Computed values

| compound | space group | system | functional | d(Na–Cl) of the most stretched bond at tensile strain ε = 0% [angstrom] | d(Na–Cl) of the most stretched bond at tensile strain ε = 1% [angstrom] | d(Na–Cl) of the most stretched bond at tensile strain ε = 2.5% [angstrom] | d(Na–Cl) of the most stretched bond at tensile strain ε = 5% [angstrom] | d(Na–Cl) of the most stretched bond at tensile strain ε = 7.5% [angstrom] | d(Na–Cl) of the most stretched bond at tensile strain ε = 10% [angstrom] |
|---|---|---|---|---|---|---|---|---|---|
| NaCl | Fm-3m | in tension along [110], other stresses relaxed | DFT-r2SCAN | 2.799 | 2.807 | 2.821 | 2.846 | 2.871 | 2.900 |